Calculated properties

Ca₂In₂Te₃ (No. 166)
functional: DFT (r2SCAN)
volume per atom: 33 Å^3/atom

HgAl₂SnP₄ (No. 82)
functional: hybrid DFT (HSE06)
volume per atom: 23 Å^3/atom

Li₂CaNb₄O₈ (No. 10)
functional: DFT (r2SCAN)
volume per atom: 11 Å^3/atom

MnSiP₅ (No. 1)
functional: DFT (PBEsol)
volume per atom: 15 Å^3/atom

LaSb₂O (No. 31)
functional: DFT (r2SCAN)
volume per atom: 26 Å^3/atom

CuZn₂Te₂I (No. 156)
functional: DFT (r2SCAN)
volume per atom: 28 Å^3/atom

ScTi₃N₃ (No. 8)
functional: DFT (r2SCAN)
volume per atom: 11 Å^3/atom

Cu₃Co₂GaO₆ (No. 193)
functional: r2SCAN+U
volume per atom: 10 Å^3/atom